Crystal; Method; Remark; ΔEf (vs. CH4(g), NH3(g), H2(g)) [eV]
CH3NHCCH2 adsorbed on the Ni(111) surface; rev-vdW-DF2; this method missed its lab check; 2.60